Calculated properties

Co4GaGe3 (R3, #146) / r²SCAN+DMFT at 600 K with a fixed double counting, paramagnetic, with an assumed rate for phonons (remark: with mostly assumed scattering) / paramagnetic DMFT Seebeck coefficient at 600 K: 4 μV K⁻¹
Mn2CoAl (F-43m, #216) / r²SCAN+DMFT at 600 K with a fixed double counting, paramagnetic, with an assumed rate for phonons (remark: sensitive to the assumed scattering) / paramagnetic DMFT Seebeck coefficient at 600 K: 20 μV K⁻¹
MoSi2-type FeAl2 / r²SCAN+DMFT at 600 K with a fixed double counting, paramagnetic, with an assumed rate for phonons (remark: with mostly assumed scattering) / paramagnetic DMFT Seebeck coefficient at 600 K: 96 μV K⁻¹
Fe3AlSi2 (P-3m1), double counting: fixed, bands: r2scan, kelvin: 600 / r²SCAN+DMFT at 600 K with a fixed double counting, paramagnetic, with an assumed rate for phonons (remark: with mostly assumed scattering) / paramagnetic DMFT Seebeck coefficient at 600 K: -45 μV K⁻¹